Computed values

- trigonal TaMoSiC3 in P3m1: hybrid DFT (HSE06) ΔEf 0.22 eV/atom
- rhombohedral MgCdSTe in R3m, under biaxial strain of +2% in the (0001) plane, other dimensions fixed: DD-r²SCANH calculated VBM–CBM gap 2.09 eV
- orthorhombic GeSiO4 in Pmmm: CAM-B3LYP calculated minimum direct band gap 8.523 eV
- hexagonal V4In3 in P6/mmm, lattice fixed to that of Ti4In3: DFT (PBEsol) mean first-shell distance at the V site 3.049 angstrom
- tetragonal YFe2GeSi in I4mm, under biaxial strain of +1.5% in the (001) plane, other dimensions fixed: DFT (PBEsol) average DOS within approximately ±0.2 eV of the Fermi level 0.955 states/eV per atom, maximum spin magnetic moment on a single atom 0.000 Bohr magnetons, strain-induced change in total energy 6.451 meV per atom, average in-plane stress (σxx + σyy)/2 (tensile > 0) 4.588 GPa
- PbZn4Te5 in Imm2: PET-OMAD-S (machine-learned potential) ΔEf -0.31 eV/atom
- Mo2MnVPt4 in Cmmm: DFT (r2SCAN) (remark: doubtful) total magnetic moment per atom 0.31 Bohr magnetons per atom
- tetragonal Sr2BaAl in P4mm: DFT (PBEsol) elastic Debye temperature θD 171.6 K
- tetragonal Zr2WIn in P4/mmm: DFT (r2SCAN) average DOS within approximately ±0.2 eV of the Fermi level 0.527 states/eV per atom, average vF 4.395 10⁵ m/s, directionally averaged bare plasma frequency 3.930 eV, unscreened plasma energy in the basal plane 4.232 eV, c-axis unscreened plasma energy 3.243 eV, product of resistivity and electron mean free path, averaged over directions 15.77 10⁻¹⁶ Ω m²
- trigonal MgCd2SSe2 in P3m1: DFT (r2SCAN) lowest q = 0 optical phonon frequency ν_opt (minus sign if imaginary) 58.89 cm⁻¹
- monoclinic La3Y2LuSb3As3 in Cm: DFT (PBEsol) (remark: without LO-TO splitting) highest-frequency Γ mode without LO–TO splitting 176 cm⁻¹
- monoclinic Sn7GeAs8Se8 in P2, under an applied pressure of 1 GPa: rVV10 (remark: without LO-TO splitting) highest-frequency Γ mode without LO–TO splitting 262 cm⁻¹
- Zn2SeTe in P3m1, at 0.5 GPa: hybrid DFT (HSE06) cell volume per atom 25.8 A^3/atom
- CdZn4Te4S in I-4: DFT (LDA) lowest q = 0 optical phonon frequency ν_opt (minus sign if imaginary) 58.80 cm⁻¹
- orthorhombic Zr4LiCu in Cmmm: MACE-MPA-0 (machine-learned potential) bulk modulus K 78 GPa
- monoclinic Ba2PbGeO6 in P21: vdW-DF2 hole effective mass (harmonic mean over directions) 4.545 m_0